{"compound": "ordered Cd0.5Zn0.5O", "space_group": "Cmmm, orthorhombic", "system": "In(Cd), 1-in-8 replacement", "method": "r²SCAN+SOC", "calculated widest gap in the density of states around E_F [eV]": 0.382, "calculated energy gap between occupied and unoccupied states [eV]": 0.000}
{"compound": "Cu3Al", "space_group": "Immm", "experimental value": "Cu3Al (bcc, Im-3m): Young's modulus 81.4 GPa (polycrystal, 873 K)", "method": "DFT (PBEsol)", "average DOS within approximately ±0.4 eV of the Fermi level [states/eV per atom]": 0.270, "G_Hill [GPa]": 46.28, "E_Hill [GPa]": 126.0, "Poisson's ratio (Hill)": 0.362, "aggregate compressional wave velocity V_P [km s⁻¹]": 5.325, "transverse acoustic velocity v_T in polycrystalline form [km s⁻¹]": 2.478}
{"compound": "HgCdSSe", "space_group": "Cm, monoclinic", "method": "DFT-LDA", "remark": "doubtful: it includes the strain energy of another functional's geometry", "ΔE_f [eV atom⁻¹]": -0.43}
{"compound": "Sc4SbTe3", "space_group": "Cmmm, orthorhombic", "method": "DFT-LDA", "average DOS within approximately ±0.4 eV of the Fermi level [states/eV per atom]": 0.695}
{"compound": "Al4Co5Mn", "space_group": "P4/mmm, tetragonal", "method": "r2SCAN meta-GGA", "a-axis length [Å]": 2.845, "cell parameter along the c axis [Å]": 14.12}
{"compound": "PdMoHf4", "space_group": "P4/mmm, tetragonal", "system": "Ta(Hf) (next to 9 Hf, 1 Mo and 4 Pd), 1-in-16 replacement", "method": "DFT (PBEsol)", "substitution energy [eV]": 0.50}
{"compound": "SnZn2Se2S2", "space_group": "P2, monoclinic", "method": "SOGGA11", "optical reflectance for 589 nm light [%]": 21.58, "index of refraction n for 589 nm light": 2.714, "k (589 nm)": 0.223, "index of refraction n for 193 nm light": 2.268, "k (193 nm)": 1.467}
{"compound": "(100)-oriented SnPd2Ca surface", "space_group": "Pna21, orthorhombic", "system": "slab thickness = 11.2 Å", "method": "r2SCAN meta-GGA", "surface formation energy [J m⁻²]": 1.01}
{"compound": "Sn2NbS5Se", "space_group": "P1, triclinic", "system": "Ga(Sn) (next to 6 S), 1-in-8 replacement", "method": "HSE03", "average DOS within approximately ±0.4 eV of the Fermi level [states/eV per atom]": 0.171}
{"compound": "TiPd4Ni3Ge4", "space_group": "P-42m", "system": "(001) surface, 6.4 Å film", "method": "r2SCAN meta-GGA", "surface formation energy [J m⁻²]": 0.87}
{"compound": "D019 SnMn3", "system": "Zn(Sn), 1-in-6 replacement", "method": "DFT (PBEsol)", "average DOS within approximately ±0.4 eV of the Fermi level [states/eV per atom]": 1.332, "spin polarization near E_F [%]": 35.89, "total spin moment m_s of the cell [μB]": 28.16, "maximum site-projected spin moment [μB]": 1.681}
{"compound": "Cu4ZrYSi4", "space_group": "P4/mmm, tetragonal", "system": "Fe(Cu), dopant: Fe, 6.25%", "method": "HSE06 hybrid DFT", "average DOS within approximately ±0.4 eV of the Fermi level [states/eV per atom]": 0.185, "spin polarization near E_F [%]": -5.41, "total spin moment m_s of the cell [μB]": 1.912, "maximum site-projected spin moment [μB]": 2.300}